Q: What does r²SCAN give for Fe2As2N3Br3 (P1) (remark: doubtful: it includes the strain energy of another functional's geometry)?
A: The ΔE_f is 0.00 eV per atom.